Calculated properties

PBE gives In3Ga3As5Sb (space group Cm) (+2.25% [010] uniaxial strain, lateral dimensions fixed) a mean nearest-neighbor separation of 2.588 angstrom, a shortest bond length from Sb to its first coordination sphere of 2.681 angstrom and a d_max from Sb to its first coordination shell of 2.822 angstrom.
r2SCAN predicts that TiNbGe2 (space group Cmmm) (-1.5% biaxial strain in (001), no Poisson relaxation) has a mean nearest-neighbor separation of 2.592 angstrom, a shortest bond length from Ge to its first coordination sphere of 2.572 angstrom and a d_max from Ge to its first coordination shell of 3.044 angstrom.
PBEsol gives HfWCGe (space group R3m) (keeping the HfWCSi lattice) a mean nearest-neighbor separation of 2.279 angstrom and an average Ge-site bond length (6 nearest neighbors) of 2.737 angstrom.
PBEsol predicts that PdNiSi2 (space group Pmc21) (+3% biaxial strain in (100), no Poisson relaxation) has a mean nearest-neighbor separation of 2.364 angstrom, a shortest bond length from Ni to its first coordination sphere of 2.338 angstrom and a d_max from Ni to its first coordination shell of 2.483 angstrom.
PBEsol gives Ca2TiSnO6 (space group P4/mmm) (keeping the Sr2TiSnO6 lattice) a mean nearest-neighbor separation of 2.112 angstrom and an average Ca-site bond length (12 nearest neighbors) of 2.815 angstrom.
PBE predicts that ordered In0.5Al0.5N (space group P3m1) (+2% [0001] uniaxial strain, lateral dimensions fixed) has a mean nearest-neighbor separation of 1.982 angstrom, a shortest bond length from In to its first coordination sphere of 2.129 angstrom and a d_max from In to its first coordination shell of 2.234 angstrom.
PBEsol gives WGeSi (space group I4mm) ([100], [001] shear strain component = +2.25%) a mean nearest-neighbor separation of 2.617 angstrom, a shortest bond length from W to its first coordination sphere of 2.612 angstrom and a d_max from W to its first coordination shell of 2.728 angstrom.
PBE gives CoNiB2 (space group Pmn21) (-1.5% [100] uniaxial strain, lateral dimensions fixed) a mean nearest-neighbor separation of 1.947 angstrom, a shortest bond length from Co to its first coordination sphere of 2.085 angstrom and a d_max from Co to its first coordination shell of 2.128 angstrom.
PBE gives a two-dimensional crystal of MoReSe4 a mean nearest-neighbor separation of 2.526 angstrom, a separation of the outermost nuclei along the surface normal of 3.575 angstrom, a lattice parameter a of 3.251 angstrom, a cell parameter along the b axis of 5.789 angstrom and an average Se-site bond length (3 nearest neighbors) of 2.549 angstrom.
PBEsol predicts that Ga6P4SbAs (space group Pm) (keeping the In6P4SbAs lattice) has a mean nearest-neighbor separation of 2.551 angstrom and an average Ga-site bond length (4 nearest neighbors) of 2.608 angstrom.
r2SCAN gives In2AlP2Sb (space group Imm2) (+2% [001] uniaxial strain, lateral dimensions fixed) a mean nearest-neighbor separation of 2.552 angstrom, a shortest bond length from Al to its first coordination sphere of 2.455 angstrom and a d_max from Al to its first coordination shell of 2.652 angstrom.
PBE gives Pb2WMoO8 (space group I-4) (+3% biaxial strain in (100), no Poisson relaxation) a mean nearest-neighbor separation of 1.937 angstrom, a shortest bond length from W to its first coordination sphere of 1.803 angstrom and a d_max from W to its first coordination shell of 1.820 angstrom.